Computed values

We ran DFT-PBEsol on a substitutional palladium impurity at the nickel site (Pd_Ni) in UNi2P2 (I4/mmm) (sublattice concentration 1/10) and found that its density of electronic states g(E) within roughly 0.4 eV on either side of the Fermi level is 1.330 states/eV per atom, its spin polarisation near the Fermi level is 40.88 %, its total magnetization of the cell is 8.223 μ_B and its maximum site-projected spin moment is 1.378 μ_B.

When a neutral cobalt vacancy defect (Vac_Co) (4-fold site) in MgCo6SbAs3 (P-6m2) (33-atom simulation cell) is calculated with r2SCAN+rVV10, the density of electronic states g(E) within roughly 0.4 eV on either side of the Fermi level is 0.535 states/eV per atom, the spin polarisation near the Fermi level is -3.74 %, the total magnetization of the cell is 12.25 μ_B and the maximum site-projected spin moment is 1.252 μ_B.